DFT results

When Ti3TaIr2 [Cmmm, no. 65] is calculated with r2SCAN+rVV10+SOC, the DOS within ~0.2 eV of EF is 0.515 states/eV per atom.

We ran r2SCAN meta-GGA on ordered ScTe0.5S0.5 [P6_3/mmc, no. 194] (-3.6% biaxial strain in the (0001) plane) and found that its intrinsic resistivity at 300 K is 23 μΩ cm.

We ran HSE06 hybrid DFT on TiHg [P4/nmm] (remark: doubtful) and found that its DOS within ~0.2 eV of EF is 0.503 states/eV per atom and its avg. Fermi velocity vF is 4.180 10⁵ m/s.

When Y2PTe [R-3m, no. 166] is calculated with DFT-LDA, the formation enthalpy is -1.7 eV/atom.

We ran DFT-LDA on Sn5SiP6 [Cm, no. 8] (remark: doubtful: it includes the strain energy of another functional's geometry) and found that its ΔE_mix vs. R3m SiP and R3m SnP is 19.01 meV per atom.

We ran PET-OMAD-S (machine-learned potential) on CsGaH2 [Cmcm, no. 63] and found that its Voigt–Reuss–Hill shear modulus is 7.81 GPa, its E_VRH is 20.35 GPa, its Poisson's ratio (Voigt–Reuss–Hill average) is 0.302, its vL (polycrystal) is 2.643 km s⁻¹, its vt (polycrystal) is 1.407 km s⁻¹ and its elastic Debye temperature θD is 168.2 K.

We ran DFT (PBEsol) on VNi [Cmmm, no. 65] (on the lattice of VRh) (remark: without LO-TO splitting) and found that its highest phonon wavenumber at q = 0 (without LO–TO splitting) is 237 cm^-1.

We ran HSE06 hybrid DFT on Ba4Zn2Bi3P [Cm] and found that its calculated energy band gap is 0.8 eV.

We ran rVV10 on niobium disulphide (NbS2) [C2/m, no. 12] and found that its cell volume per atom is 20 Å3/atom.

When TaNb6In [Pm-3, no. 200] is calculated with DFT (PBEsol), the DOS within ~0.2 eV of EF is 0.927 states/eV per atom, the Voigt–Reuss–Hill shear modulus is 70.20 GPa, the E_VRH is 186.3 GPa, the C11 is 284.1 GPa, the C12 is 126.7 GPa and the C44 is 65.03 GPa.

We ran DFT (PBEsol) on InCl [Cmcm] and found that its lattice parameter along the a axis is 4.246 Å, its b-axis lattice constant is 11.90 Å, its cell parameter along the c axis is 4.365 Å, its density ρ is 4.526 g/cc, its average nearest-neighbour interatomic distance is 2.827 Å and its average bond length from Cl to its 5 closest atoms is 3.042 Å. When it is measured, the density is 4.18 g/cm³ (red, 298 K).

We ran HSE06 hybrid DFT on BaPdSe [Cmcm] and found that its cell volume per atom is 26 Å3/atom.

We ran r2SCAN meta-GGA on YZrSb [P4/nmm, no. 129] and found that its intrinsic resistivity at 300 K is 44 μΩ cm.

When LiLaAg2 [R-3m, no. 166] is calculated with HSE06 hybrid DFT, the calculated energy band gap is 0.0 eV.

When K2AuCoO4 [Pm, no. 6] is calculated with DFT-LDA, the largest local magnetic moment (spin contribution) is 1.472 μB.

When CsSnGaCl6 [P312, no. 149] is calculated with MS-B86bl, the cell volume per atom is 38 Å3/atom.

When WC-type ruthenium monoboride is calculated with LAK, the DOS within ~0.2 eV of EF is 0.272 states/eV per atom and the avg. Fermi velocity vF is 6.819 10⁵ m/s.

When YRhCuSi2 [I-4m2, no. 119] is calculated with r2SCAN meta-GGA, the density ρ is 6.467 g/cc, the average nearest-neighbour interatomic distance is 2.521 Å, the lattice parameter along the a axis is 4.021 Å, the cell parameter along the c axis is 9.895 Å and the average distance from the Rh site to its 4 nearest neighbors is 2.387 Å.

When Ti3MoCu2 [P4/mmm, no. 123] is calculated with DFT (PBEsol), the product of resistivity and electron mean free path in the ab plane is 7.831 10⁻¹⁶ Ω m², the out-of-plane (c-axis) ρλ product is 13.33 10⁻¹⁶ Ω m², the Poisson's ratio (Voigt–Reuss–Hill average) is 0.365, the vL (polycrystal) is 5.496 km s⁻¹, the vt (polycrystal) is 2.530 km s⁻¹ and the elastic Debye temperature θD is 348.4 K.

When HfZr2TiN2 [Pm, no. 6] is calculated with DFT (PBEsol), the incompressibility is 197 GPa.

We ran PET-OMat-S (machine-learned potential) on CsKLiInCl6 [P3m1, no. 156] and found that its cell volume per atom is 30 Å3/atom.

When La2Ag4ZnIn3 [Amm2, no. 38] (+2.25% shear strain between [100] and [010]) is calculated with HSE06 hybrid DFT (remark: doubtful), the DOS within ~0.2 eV of EF is 0.488 states/eV per atom.

When Ti2TaIr [P4_2/mmc, no. 131] is calculated with PET-MAD-S 1.6 (machine-learned potential), the Voigt–Reuss–Hill shear modulus is 64.23 GPa, the E_VRH is 171.1 GPa, the C11 is 251.6 GPa, the C12 is 144.0 GPa, the C13 is 111.1 GPa and the C33 is 293.1 GPa.

We ran DFT (PBEsol) on cadmium gallate (CdGa2O4) [P-42m, no. 111] and found that its total (electronic + ionic) dielectric constant is 8.